Simulation summary

Formula  System  Theory  Remark  Arrhenius activation energy for reaction from the adsorbed state (250 °C) [eV]  Base-10 logarithm of the unimolecular rate constant from the adsorbed state in s⁻¹ at 250 °C  log10(k_−1/s⁻¹) for the reverse step at 250 °C  log10 of the fraction of impinging molecules that react at 250 °C
a-SiO2 with a surface OH coverage of 4.1 per nm²  reaction butanal → C4H8O* (in which the surface's O-Si bond parts), in-plane cell area 1.45 nm², pressure of the gas 10 Pa  transition-state theory on ωB97M-V//r2SCAN+rVV10  r2SCAN+rVV10 missed its lab check on sticking probabilities; one patch of a glass that a learned potential made; the slab has a lower form; with estimated vibrations  1.99  -7.2  -9.3  -14.8